First-principles data

With hybrid DFT (HSE06), we obtain for an O vacancy with added 2 H near the interface of HfO2 on Si(001) (0.3 Å into the amorphous HfO2 from interface 1, the upper (001) face of Si against HfO2) (remark: one site in one model; a lower structure may be missing; the passivant doesn't stay bonded at the defect; its depth differs with its charge; not checked against measurements) a total binding energy with respect to 2 isolated H atoms (positive = stable), with the charge state held at +2 of 6.55 eV.

Calculations on Si₃H₈/CoSi₂(111) (Si-terminated, Si precoverage 16.1 nm⁻²) (1.12 nm² cell) with RPBE//rev-vdW-DF2 (remark: the same calculation in rev-vdW-DF2 missed its lab check on clean surfaces) yield an E_ad (negative = bound) of 0.28 eV and an E_ads − E_ads(clean surface), positive if weaker of 0.00 eV.

Calculations on a Ga atom (bonded to 4 O; 3.41 Å from the defect) at an O vacancy holding one H (charge +1; as H on metal; the missing O was bonded to 2 Ga and 1 Zn; nearest metals Ga at 1.8 Å, Zn at 2.0 Å, Ga at 2.5 Å, Zn at 3.1 Å and Ga at 3.3 Å) in a-Ga-Zn-O (cation ratio Ga:Zn = 2:1) with LAK on r²SCAN geometries (remark: such values missed their lab check; a learned potential made the glass) yield a ⁷¹Ga quadrupolar coupling constant C_Q of 22.2 MHz.

With transition-state theory with Eckart tunneling on PBE0-D3(BJ)//ωB97X-D3(BJ), we obtain for the gas-phase ligand exchange Ir(EtCp)(cod) + Al(CH3)3 → Ir(CH3)(cod) + Al(EtCp)(CH3)2 (cod: 1,5-cyclooctadiene) (remark: not checked against measurements) a log10 of the high-pressure-limit rate constant (cm³ molecule⁻¹ s⁻¹) at 100 °C of -32.7, a log10 of the high-pressure-limit rate constant (cm³ molecule⁻¹ s⁻¹) at 200 °C of -27.5, a log10 of the high-pressure-limit rate constant (cm³ molecule⁻¹ s⁻¹) at 300 °C of -25.1 and a log10 of the high-pressure-limit rate constant (cm³ molecule⁻¹ s⁻¹) at 400 °C of -23.6.

With HSE06-D3(BJ)//r²SCAN+rVV10 with a CCSD(T) cluster correction, we obtain for the etch step (*Si)(*SiH)2SiF + HF(g) + NH3(g) → (*Si)(*SiH)SiF2 + *SiH2 + NH3(g) (HF breaking the Si-Si chain bond, with NH3 as the proton's relay) on hydrogen-terminated silicon (110) with one Si-H bond per top-layer atom (1.25 nm² cell) (remark: r2SCAN+rVV10 missed its lab check on barriers) an E_a (from the adsorbed state) of 1.60 eV, a ΔE‡ measured from the separated reactants of 0.78 eV and an activation energy of the reverse reaction starting from the adsorbed products of 1.29 eV.

With transition-state theory on rev-vdW-DF2//r²SCAN+rVV10, we obtain for the reaction HfCp(NMe2)3 → C11H22HfN3* + H* (by C-H scission; HfCp(NMe2)3 = (cyclopentadienyl)tris(dimethylamido)hafnium) at a full inhibitor layer of benzaldehyde (bound by benzaldehyde → C7H5O* + ½ H2; 2.5 per nm²) on clean Ru(0001) (1.57 nm² cell, gas at 10 Pa) (remark: not checked against measurements; with estimated vibrations) an activation energy for reaction out of the adsorbed state from the Arrhenius equation at 250 °C of 1.05 eV, a lg(k/s⁻¹) for the reaction starting from the adsorbed state, 250 °C of -1.7 and a log10 of the probability of reaction per gas-surface collision at 250 °C of -13.7.

With r²SCAN+rVV10, we obtain for a surface Mo atom (bonded to 10 Mo, and to O of the adsorbate; 0.1 Å above the adsorbate-free surface's top heavy atom; one of 3 alike) beside reacted CO2 (split into O (on Mo) and CO (on Mo)) on clean Mo(110) (coverage 0.89 per nm²) (remark: other products may be lower) a shortest Mo–Mo bond of 2.67 Å, a max. Mo-Mo bond distance of 3.16 Å and a d(Mo–O_ads) of 2.03 Å.

With harmonic transition-state theory on r²SCAN+rVV10//rev-vdW-DF2, we obtain for the loss of one O atom from adsorbed CHCCHO to the Cu(111) surface, leaving CHCCH* and O* (remark: the same calculation in rev-vdW-DF2 missed its lab check on barriers) a log10 of the rate constant of the forward reaction in s⁻¹ at 200 °C of -4.1, a log10 of the rate constant of the forward reaction in s⁻¹ at 300 °C of -1.1, a log10 of the rate constant of the forward reaction in s⁻¹ at 400 °C of 1.1, a log10 of the site-normalized backward rate constant in s⁻¹ at unit coverages, 300 °C of 3.4 and a base-10 logarithm of the reactive sticking coefficient at 300 °C of -0.1.